formula	system	theory	remark	r(Si_attacked–C_leaving) [Å]	separation between the Si under attack and the incoming molecule's S [Å]	separation of the migrating hydrogen from the molecule-derived sulfur [Å]	leaving C–transferred H separation [Å]
organosilicate glass (SiCOH) with CH2 as a quarter of its bridges (modelled as Si32C16O48H32)	reaction Si-C + H2S → Si-SH + H-C of one molecule with one Si-C bond, at one 1.86 Å bond picked as typical, with the attacked Si bonded to 2 O and 2 C, and the leaving C to 2 H and 2 Si at angles of 107°, 110° and 115° to the bond, in the product	r²SCAN+rVV10	the glass is a bond-switching model	3.57	2.17	3.11	1.09